{"formula": "CdZn2SeTe2", "sg": "#156", "case": "+1.5% uniaxial strain along [11-20], other dimensions held", "xc": "MACE-MPA-0 (machine-learned potential)", "strain energy per atom [meV atom⁻¹]": 1.424, "uniaxial normal stress (compression negative) [GPa]": 0.999}
{"formula": "ordered Hg0.2Mg0.4Zn0.4S0.2Te0.8", "sg": "#1", "xc": "GGA-PBEsol", "cell volume per atom [Å³ per atom]": 29}
{"formula": "KInS2", "sg": "Pna21", "case": "+2% biaxial strain in the (100) plane", "xc": "revPBE0", "calculated band gap [eV]": 3.8}
{"formula": "NiAl3", "sg": "Pmmm", "case": "-1.6% biaxial strain in the (001) plane", "xc": "DFT-LDA", "near-Fermi-level density of states (DOS, window half-width ≈ 0.2 eV) [states/eV per atom]": 0.371, "average electron speed at the Fermi level [10⁵ m/s]": 8.035, "average in-plane normal stress (+ tensile, − compressive) [GPa]": -1.991}
{"formula": "C8H10N2O6", "sg": "#1", "case": "-2.4% uniaxial strain along [100]", "xc": "SOGGA", "conduction-band effective mass [m_e]": 6.16}
{"formula": "MgHg2S3", "sg": "#8", "xc": "HSE06 hybrid DFT", "ρ [g/cc]": 5.818, "mean nearest-neighbor separation [Å]": 2.500, "length of lattice vector a [Å]": 7.152, "b-axis length [Å]": 12.39, "c [Å]": 7.131, "lattice angle β of the conventional cell [deg]": 109.5}
{"formula": "Cu8In3Sn", "sg": "#160", "xc": "HSE03", "cell volume per atom [Å³ per atom]": 15}
{"formula": "Au3Cu2", "sg": "#166", "xc": "HISS", "calculated band gap [eV]": 0.0}
{"formula": "SiH3BrClF", "sg": "#62", "xc": "rVV10", "remark": "doubtful", "conduction-band effective mass [m_e]": 3.89}
{"formula": "Cd4Se3Te", "sg": "P4/mmm", "xc": "HSE06 hybrid DFT", "calculated band gap [eV]": 0.0}
{"formula": "CoZr4N5", "sg": "#87", "xc": "PET-OMat-S (machine-learned potential)", "remark": "not the ground state", "lowest q = 0 optical phonon frequency ν_opt (minus sign if imaginary) [cm^-1]": -133.8}
{"formula": "Sr3Al2Cd4", "sg": "C2/m", "xc": "HSE06 hybrid DFT", "E_f [eV/atom]": -0.3}
{"formula": "Y4Pd3Pt", "sg": "P4/mmm", "xc": "DFT-LDA", "remark": "doubtful: it includes the strain energy of another functional's geometry", "E_f [eV/atom]": -1.0}
{"formula": "ordered Ba0.75Sr0.25CuO2", "sg": "#8", "case": "+3% biaxial strain in the (010) plane", "xc": "r2SCAN meta-GGA", "average in-plane normal stress (+ tensile, − compressive) [GPa]": 4.753}
{"formula": "NdY2O4Cl", "sg": "#123", "xc": "MACE-MPA-0 (machine-learned potential)", "lowest q = 0 optical phonon frequency ν_opt (minus sign if imaginary) [cm^-1]": -100.9}
{"formula": "LuScMn4C4", "sg": "#22", "xc": "PET-MAD-S 1.6 (machine-learned potential)", "cell volume per atom [Å³ per atom]": 11}